First-principles data

Bi3Zr on amorphous Al2O3 / r2SCAN meta-GGA (remark: a learned potential made the glass) / workfunction of the detached gate metal 4.04 eV / ideal work of separation with unrelaxed surfaces 0.446 J/m2
AuCo/ZrO2 stack / r2SCAN meta-GGA (remark: a learned potential made the glass) / workfunction of the detached gate metal 4.86 eV / ideal work of separation with unrelaxed surfaces 0.897 J/m2
AlSi3/HfO2 stack / r2SCAN meta-GGA (remark: a learned potential made the glass) / workfunction of the detached gate metal 4.37 eV / ideal work of separation with unrelaxed surfaces 2.40 J/m2
Ta3Ti on amorphous HfO2 / r2SCAN meta-GGA (remark: a learned potential made the glass) / workfunction of the detached gate metal 3.74 eV / ideal work of separation with unrelaxed surfaces 3.64 J/m2
Al3W/HfO2 stack / r2SCAN meta-GGA (remark: a learned potential made the glass) / workfunction of the detached gate metal 4.21 eV / ideal work of separation with unrelaxed surfaces 2.05 J/m2
Ir/ZrO2 stack / r2SCAN meta-GGA (remark: a learned potential made the glass) / workfunction of the detached gate metal 5.22 eV / ideal work of separation with unrelaxed surfaces 1.94 J/m2
Sb3Ta on amorphous HfO2 / r2SCAN meta-GGA (remark: a learned potential made the glass) / workfunction of the detached gate metal 4.45 eV / ideal work of separation with unrelaxed surfaces 0.386 J/m2
Tc3Si on amorphous HfSiO4 / r2SCAN meta-GGA (remark: a learned potential made the glass) / workfunction of the detached gate metal 4.28 eV / ideal work of separation with unrelaxed surfaces 1.16 J/m2
Ta3Bi on amorphous HfO2 / r2SCAN meta-GGA (remark: a learned potential made the glass) / workfunction of the detached gate metal 4.03 eV / ideal work of separation with unrelaxed surfaces 1.02 J/m2
BaSi/HfSiO4 stack / r2SCAN meta-GGA (remark: a learned potential made the glass) / workfunction of the detached gate metal 2.24 eV / ideal work of separation with unrelaxed surfaces 2.14 J/m2
BiCa/Al2O3 stack / r2SCAN meta-GGA (remark: a learned potential made the glass) / workfunction of the detached gate metal 2.71 eV / ideal work of separation with unrelaxed surfaces 1.52 J/m2
AuRh/HfO2 stack / r2SCAN meta-GGA (remark: a learned potential made the glass) / workfunction of the detached gate metal 5.01 eV / ideal work of separation with unrelaxed surfaces 0.816 J/m2
Hf3Pb/ZrO2 stack / r2SCAN meta-GGA (remark: a learned potential made the glass) / workfunction of the detached gate metal 3.55 eV / ideal work of separation with unrelaxed surfaces 2.86 J/m2
Sb3W on amorphous HfSiO4 / r2SCAN meta-GGA (remark: a learned potential made the glass) / workfunction of the detached gate metal 4.39 eV / ideal work of separation with unrelaxed surfaces 0.159 J/m2
Zr3Sn on amorphous ZrO2 / r2SCAN meta-GGA (remark: a learned potential made the glass) / workfunction of the detached gate metal 3.38 eV / ideal work of separation with unrelaxed surfaces 2.90 J/m2
BaTa/Al2O3 stack / r2SCAN meta-GGA (remark: a learned potential made the glass) / workfunction of the detached gate metal 2.32 eV / ideal work of separation with unrelaxed surfaces 2.15 J/m2